Crystal, Symmetry, Case, Method, Result
NaBiTe2, R-3m, -, derived from perturbation theory for the dielectric response (r2SCAN), maximum principal refractive index n_max 3.77; mean Born effective charge Z* of bismuth 4.96 e
Mo2S3, P21/m, "wavelength: 555, thickness: 200", PBEsol, CIE 1976 colour parameter b* 3; C*_ab 4; solar absorptance α_s (flat surface) 54 %; light transmittance τ_v of a layer of thickness 200 nm under daylight illumination 0.00 %; energy width of the hyperbolic regime 0.21 eV; variation of reflectance R with polarisation at 555 nm 2 points